DFT results

At the r2SCAN on r2SCAN+rVV10 geometries level, a surface W atom (bonded to 10 W, and to Mg of the adsorbate; 0.1 Å below the adsorbate-free surface's top heavy atom; one of 2 alike) beside intact adsorbed MgCp2 on clean W(110) (θ = 0.88 nm⁻²) (remark: partly dissociated, with a bond stretched by over 18%) shows a ground-state partial charge on W from Bader analysis of -0.27 e and a Bader atomic charge q(W) in the core-hole final state, hole charge counted of -0.86 e.